- Zn2SiO4 in the amorphous state, reaction Si-O + HCl → Si-Cl + H-O of one molecule with one Si-O bond, at one 1.65 Å bond chosen for a low-energy saddle point, where the Si under attack has 4 O neighbours and the leaving O has 1 Si and 3 Zn, its other bonds lying at 89°, 121° and 123° to this one: PBE0-D3(BJ) on r²SCAN+rVV10 geometries (remark: a learned potential made the glass; the molecule splits at another bond first; the attacked bond doesn't fully break) theoretical gap of the cell at Γ (in the product) 4.89 eV